crystal	symmetry	case	theory	energy relative to the unstrained cell [meV/atom]	mean in-plane stress, positive in tension [GPa]
FeNi3Al4	P4/mmm	-1.2% biaxial strain in the (100) plane	EAM (force field)	0.307	-0.037